Calculated properties

## sandwich of non-crystalline HfO2 between TiN(001) slabs (oxygen content raised by 5.2 atoms per nm²), O atom (bonded to 3 Hf at 2.05 to 2.09 Å; 4.1 Å into the amorphous HfO2 from the electrode's outer plane) in a stack
r2SCAN ΔSCF results
remark: atoms' shifts narrowly missed their lab check; one small model of the interface; the stack has a lower, rebuilt form; the shift's zero is unsure by a few tenths of an eV
O 1s peak shift toward higher binding energy from the average position in a-HfO2 at 3 to 5.5 Å from the metal surface: -0.11 eV